When AlN (wurtzite), Mg content 16.7% and Zr content 16.7% of cation sites ((0001) film at 0% biaxial strain, one quasi-random Al32Mg8Zr8N48 cell, single domain) is calculated with r2SCAN+rVV10 (remark: this method missed its lab check), the effective piezoelectric coefficient d33,f of a clamped film along the film normal is 10.17 pm/V.

We ran r2SCAN on polar o-Hf0.5Zr0.5O2 with 6.25% of the cations replaced by Ba and 3.12% of the O sites left vacant as compensation ((001) film at +2% biaxial strain, one quasi-random Hf15Zr15Ba2O62 cell, single domain, axis 1 the long one and 3 along the polarization as counted from fluorite) (remark: not checked against measurements) and found that its effective piezoelectric coefficient d33,f of a clamped film along the film normal is -7.70 pm/V.

We ran r2SCAN+rVV10 on polar orthorhombic (Pca21) HfO2 with Ca on 6.25% of the cation sites and compensating vacancies on 3.12% of the O sites ((111) film at -2% biaxial strain, one quasi-random Hf30Ca2O62 cell, single domain, axis 1 the long one and 3 along the polarization as counted from fluorite) (remark: not checked against measurements) and found that its effective piezoelectric coefficient d33,f of a clamped film along the film normal is -3.70 pm/V.

When the polar o-phase of Hf0.5Zr0.5O2 (Pca2₁) ((111) film at +3% biaxial strain, one quasi-random Hf16Zr16O64 cell, single domain, axis 1 the long one and 3 along the polarization as counted from fluorite) is calculated with PBEsol (remark: not checked against measurements), the effective piezoelectric coefficient d33,f of a clamped film along the film normal is 0.02 pm/V.

When wurtzite-structure AlN with 41.7% of its cation sites occupied by Sc ((0001) film at +1% biaxial strain, one quasi-random Al28Sc20N48 cell, single domain) is calculated with LDA (remark: not checked against measurements; functionals disagree widely), the effective piezoelectric coefficient d33,f of a clamped film along the film normal is 36.54 pm/V.

We ran PBEsol on polar orthorhombic (Pca21) HfO2 with Ca on 3.12% of the cation sites and compensating vacancies on 1.56% of the O sites ((111) film at +2% biaxial strain, one quasi-random Hf31CaO63 cell, single domain, axis 1 the long one and 3 along the polarization as counted from fluorite) (remark: not checked against measurements) and found that its effective piezoelectric coefficient d33,f of a clamped film along the film normal is -0.26 pm/V.

When polar o-ZrO2 with 3.12% of the cations replaced by Ba and 1.56% of the O sites left vacant as compensation ((111) film at +2% biaxial strain, one quasi-random Zr31BaO63 cell, single domain, axis 1 the long one and 3 along the polarization as counted from fluorite) is calculated with PBEsol (remark: not checked against measurements), the effective piezoelectric coefficient d33,f of a clamped film along the film normal is -1.30 pm/V.

We ran r2SCAN+rVV10 on wurtzite AlN with Mg on 33.3% of the cation sites and Ta on 16.7% of the cation sites (stress-free, one quasi-random Al24Mg16Ta8N48 cell, single domain) (remark: this method missed its lab check; functionals disagree widely) and found that its d33,f piezo coefficient of a clamped thin film (c-axis direction) is 21.69 pm/V.

We ran r2SCAN on Y,Nb-codoped polar orthorhombic ZrO2 (Pca2₁) with 6.25% Y and 6.25% Nb on the cation sites ((001) film at 0% biaxial strain, one quasi-random Zr28Y2Nb2O64 cell, single domain, axis 1 the long one and 3 along the polarization as counted from fluorite) (remark: not checked against measurements) and found that its effective piezoelectric coefficient d33,f of a clamped film along the film normal is -4.32 pm/V.

We ran r2SCAN+rVV10 on polar o-Hf0.5Zr0.5O2 with 3.12% of the cations replaced by Be and 1.56% of the O sites left vacant as compensation ((001) film at +2% biaxial strain, one quasi-random Zr16Hf15BeO63 cell, single domain, axis 1 the long one and 3 along the polarization as counted from fluorite) (remark: not checked against measurements) and found that its effective piezoelectric coefficient d33,f of a clamped film along the film normal is -5.58 pm/V.

When wurtzite-structure AlN with 33.3% of its cation sites occupied by In ((0001) film at 0% biaxial strain, one quasi-random Al32In16N48 cell, single domain) is calculated with PBEsol (remark: the same calculation in r2SCAN+rVV10 missed its lab check), the effective piezoelectric coefficient d33,f of a clamped film along the film normal is 4.14 pm/V.

We ran LDA on wurtzite GaN with Gd on 33.3% of the cation sites ((0001) film at -3% biaxial strain, one quasi-random Ga32Gd16N48 cell, single domain) (remark: the same calculation in r2SCAN+rVV10 missed its lab check) and found that its effective piezoelectric coefficient d33,f of a clamped film along the film normal is 2.64 pm/V.